PBEsol+DMFT gives the Ag_Mn defect (next to 4 Al and 4 Mn) in AlCoMn₂ in F4̄3m (6.25% Ag doping) a max. long-lived d moment (PM state) of 3.317 μB and a maximum short-time (τ = 0) d-shell moment of 3.530 μB.
PBEsol+DMFT gives rutile vanadium(IV) oxide a max. long-lived d moment (PM state) of 0.607 μB and a maximum short-time (τ = 0) d-shell moment of 1.572 μB.
PBEsol+DMFT gives Zr₂Nb₂B₃ in C2/m a max. long-lived d moment (PM state) of 0.045 μB, a maximum short-time (τ = 0) d-shell moment of 1.662 μB and a quasiparticle mass renormalisation of 1.034.
PBEsol+DMFT gives CoFe₃Ta₂ in P6₃/mmc a max. long-lived d moment (PM state) of 0.773 μB, a maximum short-time (τ = 0) d-shell moment of 1.976 μB and a quasiparticle mass renormalisation of 1.762.
PBEsol+DMFT gives the V_O⁰ defect (2-fold site) in Cu₂MnO₅ in C2/m (32-atom supercell) a max. long-lived d moment (PM state) of 2.899 μB and a maximum short-time (τ = 0) d-shell moment of 3.151 μB.
PBEsol+DMFT gives Ca2CrTaO6 in C2/m (remark: not the ground state) a max. long-lived d moment (PM state) of 2.897 μB and a maximum short-time (τ = 0) d-shell moment of 3.044 μB.
PBEsol+DMFT predicts that a sheet of NiSeS in R-3m (1 layer) has a max. long-lived d moment (PM state) of 0.136 μB, a maximum short-time (τ = 0) d-shell moment of 1.100 μB and a quasiparticle mass renormalisation of 1.236.
PBEsol+DMFT gives SnNiFeO₄ in Imma a max. long-lived d moment (PM state) of 3.850 μB and a maximum short-time (τ = 0) d-shell moment of 3.870 μB.